{"formula": "MnHgS₂", "sg": "P3m1, trigonal", "xc": "PBEsol", "remark": "not the ground state", "volume [Å³ per atom]": 23.2}